When the (110) face of AgGaZn₂ (No. 123) (t_film = 4.8 Å) is calculated with HSE, the calculated bandgap energy is 0.00 eV. When the (101̄0) face of Fr₂I₆Th (No. 164) (t_film = 14.5 Å) is calculated with HSE, the calculated bandgap energy is 4.17 eV. We ran rVV10 on the (100) surface of HfTi2Al2 (P4/mbm) (14.7 Å film) and found that its mean density of states in a window of roughly ±0.2 eV centred on EF is 1.156 states/eV per atom. When Co2Se3 (R-3c) is calculated with r²SCAN, the heat of formation is -0.31 eV per atom. We ran GGA-PBEsol on Al₉Pd₂Sr₃ (No. 71) and found that its mean density of states in a window of roughly ±0.4 eV centred on EF is 0.409 states/eV per atom, its VRH shear modulus G is 45.84 GPa, its E_VRH is 108.4 GPa and its VRH Poisson's ratio is 0.182. We ran r²SCAN on Mo2C (P-31m) and found that its heat of formation is -0.15 eV per atom. Experimentally, Mo2C (hexagonal, P63/mmc) has a formation enthalpy of -11 kcal/mol. When SiSn (No. 53) is calculated with r²SCAN, the cell parameter a is 4.191 Å, the cell parameter along the b axis is 8.543 Å, the lattice parameter c is 5.943 Å, the mass density is 4.582 g cm⁻³, the mean distance to the closest neighbouring atom is 2.488 Å and the closest contact distance among atoms other than hydrogen is 2.376 Å. We ran DFT-LDA on a zinc substitutional on molybdenum (Zn_{Mo}) in delta1-MoN (3.7% Zn-doped) and found that its mean density of states in a window of roughly ±0.4 eV centred on EF is 0.522 states/eV per atom. When a neutral zirconium-on-titanium antisite (Zr_{Ti}) (site 2 of 2) in HfN₃TiZr (No. 10) (pure-element reservoirs, 24-atom supercell) is calculated with r²SCAN, the ΔEf is -0.04 eV. We ran r2SCAN+rVV10 on the (010) face of GeNiTa₂ (No. 11) (t_film = 5.4 Å) and found that its E_surf is 2.83 J m-2. We ran GGA-PBEsol on MgPtRhSc (No. 216) and found that its heat of formation is -0.92 eV per atom. When the (010) face of CrCu₂Na₂Te₄ (No. 12) (t_film = 7.9 Å) is calculated with DFT-LDA, the workfunction is 4.47 eV. We ran rev-vdW-DF2 on the (010) face of HgMg₂Se₃ (No. 9) (t_film = 6.4 Å) and found that its electron affinity χ is 4.21 eV. When the (100) face of BCPdY (No. 129) (t_film = 11.1 Å) is calculated with PET-MAD-S 1.6 (machine-learned potential), the E_surf is 1.82 J m-2. When Ga₃V₂ (No. 2) is calculated with v2-sregTM, the mean density of states in a window of roughly ±0.4 eV centred on EF is 0.475 states/eV per atom. When the (001) face of BrCsO₄ (No. 141) (t_film = 11.1 Å) is calculated with HSE, the ionization potential is 8.55 eV.